First-principles data

## Ta16Cu2Au2AlGa3 (I422), at 1.5 GPa
DFT-r2SCAN results
dilatation ΔV/V: -0.700 %

## Sr$_2$AgCd (P2$_1$/m, No. 11)
DFT-PBEsol results
bulk modulus B: 28 GPa